Calculated properties

Crystal & Symmetry & Functional & Calculated difference between the direct and fundamental G0W0 band gaps without excitonic effects [eV] \\
\hline
orthorhombic Mg2AlNbO6 & Pna21 & G0W0@r²SCAN & 0.00 \\